Simulation summary

compound	symmetry	case	expt.	theory	result
ScPdAg	Cmcm	-	-	r2SCAN meta-GGA	unit cell dimension a 3.502 Å; length of lattice vector b 13.87 Å; c lattice constant 4.326 Å; mass density 8.197 g/cm^3; average nearest-neighbor distance 2.794 Å; shortest interatomic contact 2.793 Å
Mg$_2$SrF$_6$(11$\bar{2}$0)	P$\bar{3}$1m, No. 162	thickness t = 7.9 Å	-	HSE06 hybrid DFT	theoretical E$_{gap}$ 8.11 eV
cubic dicalcium stannide	Fm$\bar{3}$m, No. 225	-	Ca2Sn (PbCl2 type, Pnma): band gap = 0.9 eV	evGW0@r2SCAN	theoretical widest DOS gap near the Fermi level E$_F$ 0.988 eV; theoretical electronic gap between occupied and empty levels 0.988 eV
AlMn$_3$V$_2$	P4/mmm, No. 123	-	-	DFT (PBEsol)	unit cell dimension a 2.865 Å; c lattice constant 8.573 Å